Crystal & Symmetry & Method & Remark & Result \\
\hline
In2Zr6N & Fm-3m & r²SCAN & the magnetic order is undecided & max. atomic moment 0.06 μB; saturation magnetization 0.06 T; magnitude of the spin polarisation P at the Fermi energy 68 %; FM stabilisation energy against the most favourable competing order 3 meV per magnetic atom \\
Sc3P & Cmcm & r²SCAN & - & max. atomic moment 0.28 μB; saturation magnetization 0.00 T; magnitude of the spin polarisation P at the Fermi energy 0.00 %; FM stabilisation energy against the most favourable competing order -6.5 meV per magnetic atom \\
V2SiO4 & Imma & r²SCAN & - & max. atomic moment 2.11 μB; saturation magnetization 0.00 T; FM stabilisation energy against the most favourable competing order -350 meV per magnetic atom \\
Fe2LaRaO5 & Pmm2 & r²SCAN & - & max. atomic moment 3.65 μB; saturation magnetization 0.00 T; FM stabilisation energy against the most favourable competing order -83 meV per magnetic atom \\
Al3Mo & Immm & r²SCAN & - & max. atomic moment 0.52 μB; saturation magnetization 0.00 T; magnitude of the spin polarisation P at the Fermi energy 0.00 %; FM stabilisation energy against the most favourable competing order -13 meV per magnetic atom \\
η-Co2Ti4O & - & r²SCAN & - & max. atomic moment 0.99 μB; saturation magnetization 0.00 T; magnitude of the spin polarisation P at the Fermi energy 0.00 %; FM stabilisation energy against the most favourable competing order -13 meV per magnetic atom \\
B2 CoTi & Pm-3m & r²SCAN & - & max. atomic moment 1.40 μB; saturation magnetization 0.39 T; magnitude of the spin polarisation P at the Fermi energy 66 %; FM stabilisation energy against the most favourable competing order 84 meV per magnetic atom \\
Fe2EuBaO5 & P4/mmm & r²SCAN & - & max. atomic moment 6.35 μB; saturation magnetization 0.00 T; magnitude of the spin polarisation P at the Fermi energy 0.00 %; FM stabilisation energy against the most favourable competing order -169 meV per magnetic atom \\
Zr2Te & P-62m & r²SCAN & the magnetic order is undecided & max. atomic moment 0.15 μB; saturation magnetization 0.06 T; magnitude of the spin polarisation P at the Fermi energy 17 %; FM stabilisation energy against the most favourable competing order 4 meV per magnetic atom \\
FeMn2B2 & Pmmn & r²SCAN & - & max. atomic moment 2.62 μB; saturation magnetization 1.73 T; magnitude of the spin polarisation P at the Fermi energy 4 %; FM stabilisation energy against the most favourable competing order 10 meV per magnetic atom \\
Co5Ta4Si3 & Amm2 & r²SCAN & the magnetic order is undecided & max. atomic moment 0.14 μB; saturation magnetization 0.06 T; magnitude of the spin polarisation P at the Fermi energy 5 %; FM stabilisation energy against the most favourable competing order 3 meV per magnetic atom \\
Co3La2Si5 & Ibam & r²SCAN & the magnetic order is undecided & max. atomic moment 0.95 μB; saturation magnetization 0.00 T; magnitude of the spin polarisation P at the Fermi energy 0.00 %; FM stabilisation energy against the most favourable competing order -1 meV per magnetic atom \\
Ni6Co3Fe2Mn7 & P4/mmm & r²SCAN & - & max. atomic moment 3.76 μB; saturation magnetization 2.30 T; magnitude of the spin polarisation P at the Fermi energy 9 %; FM stabilisation energy against the most favourable competing order 32 meV per magnetic atom \\
GaZn2Ti5N2 & P-6m2 & r²SCAN & the magnetic order is undecided & max. atomic moment 0.91 μB; saturation magnetization 0.00 T; magnitude of the spin polarisation P at the Fermi energy 0.00 %; FM stabilisation energy against the most favourable competing order -1 meV per magnetic atom \\
Ni3Mo2P & P63/mmc & r²SCAN & the magnetic order is undecided & max. atomic moment 0.39 μB; saturation magnetization 0.20 T; magnitude of the spin polarisation P at the Fermi energy 35 %; FM stabilisation energy against the most favourable competing order 1 meV per magnetic atom \\
ZrGd3O & Pm-3m & r²SCAN & - & max. atomic moment 7.06 μB; saturation magnetization 0.00 T; magnitude of the spin polarisation P at the Fermi energy 0.00 %; FM stabilisation energy against the most favourable competing order -29 meV per magnetic atom \\